Q: What does HSEsol give for a substitutional Nb impurity at the U site in Ba<sub>2</sub>UCoO<sub>6</sub> in Fm-3m, #225 (1 out of 4) (remark: doubtful)?
A: The density of states N(E) averaged over approximately E<sub>F</sub> ± 0.4 eV is 0.249 states/eV per atom and the spin polarisation in the vicinity of the Fermi level is -100 %.

Task: estimate the GGA-PBEsol result for a neutral Fe vacancy in Fe4Pt5 in I4/mmm (27-atom cell).
Answer: density of states N(E) averaged over approximately E<sub>F</sub> ± 0.4 eV 0.933 states/eV per atom, spin polarisation in the vicinity of the Fermi level -37.94 %, net μ<sub>spin</sub> per cell 36.52 Bohr magnetons and largest atomic spin magnetic moment 3.031 Bohr magnetons

Task: estimate the GGA-PBEsol result for SrGa<sub>3</sub>Al<sub>4</sub> in P4/mmm, #123.
Answer: density of states N(E) averaged over approximately E<sub>F</sub> ± 0.4 eV 0.283 states/eV per atom

Q: What does HSE12 give for Mn substituting for Co in TiCoNiZn in I-4m2 (1 in 8)?
A: The density of states N(E) averaged over approximately E<sub>F</sub> ± 0.4 eV is 0.278 states/eV per atom.

Task: estimate the AM05 result for a neutral Sc self-interstitial in Sc<sub>3</sub>InO<sub>2</sub> in Pmmn, #59 (periodic cell with 24 atoms).
Answer: density of states N(E) averaged over approximately E<sub>F</sub> ± 0.4 eV 0.610 states/eV per atom

Q: What does r²SCAN give for a substitutional Pb impurity at the Ta site in ordered Ta<sub>0.5</sub>Nb<sub>0.5</sub>Ru<sub>3</sub> in I4/mmm, #139 (1 out of 4)?
A: The density of states N(E) averaged over approximately E<sub>F</sub> ± 0.4 eV is 1.085 states/eV per atom.

Q: What does MS0 give for a substitutional Ni impurity at the In site in φ-AgIn<sub>2</sub> (1 out of 16)?
A: The density of states N(E) averaged over approximately E<sub>F</sub> ± 0.4 eV is 0.390 states/eV per atom.

Q: What does BEEF-vdW give for a neutral Sc vacancy in Sc2CuGa2 in P4/mbm (30-atom cell)?
A: The density of states N(E) averaged over approximately E<sub>F</sub> ± 0.4 eV is 0.738 states/eV per atom.

Task: estimate the MS0 result for Sc2Se in P63/mmc.
Answer: density of states N(E) averaged over approximately E<sub>F</sub> ± 0.4 eV 1.224 states/eV per atom

Q: What does SCAN give for NaMoCl<sub>6</sub> in R-3, #148?
A: The density of states N(E) averaged over approximately E<sub>F</sub> ± 0.4 eV is 0.398 states/eV per atom, the spin polarisation in the vicinity of the Fermi level is 99.09 % and the largest atomic spin magnetic moment is 0.985 Bohr magnetons.

Task: estimate the GGA-PBEsol result for a neutral Mg vacancy in MgLaSi2 in I41/amd (32-atom cell).
Answer: density of states N(E) averaged over approximately E<sub>F</sub> ± 0.4 eV 0.320 states/eV per atom

Task: estimate the HISS result for Sc substituting for Zr (8-fold site) in Zr5Pb3 in P63/mcm (1 in 20).
Answer: density of states N(E) averaged over approximately E<sub>F</sub> ± 0.4 eV 0.450 states/eV per atom

Task: estimate the rMS-RPBEl result for Sr3LaTaAl3O12 in Amm2.
Answer: density of states N(E) averaged over approximately E<sub>F</sub> ± 0.4 eV 0.416 states/eV per atom

Task: estimate the GGA-PBEsol result for a neutral S vacancy (site 2 of 3) in Y<sub>6</sub>BS<sub>5</sub> in C2/m, #12 (periodic cell with 36 atoms).
Answer: density of states N(E) averaged over approximately E<sub>F</sub> ± 0.4 eV 0.334 states/eV per atom

Task: estimate the DFT-LDA result for a neutral Sb vacancy in NiSb2 in Pa-3 (24-atom cell).
Answer: density of states N(E) averaged over approximately E<sub>F</sub> ± 0.4 eV 0.474 states/eV per atom

Task: estimate the GGA-PBEsol result for a substitutional Cd impurity at the Pd site (site 4 of 4) in Pd<sub>9</sub>ZnBi<sub>2</sub> in P4/mmm, #123 (11.1% Cd doping).
Answer: density of states N(E) averaged over approximately E<sub>F</sub> ± 0.4 eV 0.473 states/eV per atom